Simulation summary

trigonal WMoTe3Se (P3m1)
functional: r2SCAN+rVV10 shifted to the HSE06 gap
refractive index at 589 nm (across c): 4.97
refractive index at 589 nm (along c): 3.99

rhombohedral Rb4Ce3ScTe8 (R-3m)
functional: r2SCAN+rVV10
largest spin moment within a sphere: 1.04 μB

monoclinic Li2Sn(OH)6 (P2_1/c)
functional: DFT (r2SCAN)
mean electron effective mass: 0.51 electron masses

monoclinic Ba2Sb2O5 (P2_1/c)
functional: hybrid DFT (HSE06)
calculated band gap: 2.73 eV

tetragonal Ca3Al2O6 (I4/mmm)
functional: DFT (r2SCAN)
mean electron effective mass: 0.76 electron masses

orthorhombic Ag5Al (Pmmn)
functional: DFT (r2SCAN)
interband ε2 (3 eV): 5.5
interband ε2 (5 eV): 3.6

monoclinic Na2AgGdBr6 (C2)
functional: r2SCAN+rVV10
mean Bader charge (Na): 0.87 e
mean Bader charge (Ag): 0.52 e
mean Bader charge (Gd): 2.01 e
mean Bader charge (Br): -0.71 e

tetragonal MnNiIr2 (I-4m2)
functional: DFT (r2SCAN)
resistivity times mean free path along worst axis: 15.7 ×10⁻¹⁶ Ω m²